First-principles data

Crystal	Symmetry	Method	Result
BaV6O11	Cmcm	r²SCAN+U	magnetisation 0.59 T
SrCuZnGa	R3m	r²SCAN	electrons per atom (filled shells, Cu 3d) 9.8; band centre from the Fermi level (filled shells, Cu 3d) -3.34 eV; electrons per atom (filled shells, Zn 3d) 10; band centre from the Fermi level (filled shells, Zn 3d) -7.60 eV; electrons per atom (filled shells, Ga 4s) 1.6; band centre from the Fermi level (filled shells, Ga 4s) -6.46 eV
Sc₂Mg₃Al₃	Pm	r²SCAN	mean Bader charge (Sc) 1.22 e; mean Bader charge (Mg) 1.33 e; mean Bader charge (Al) -2.14 e
Co₂FeSi	P4/mmm	r²SCAN	interband ε2 (3 eV) 16; interband ε2 (5 eV) 7.9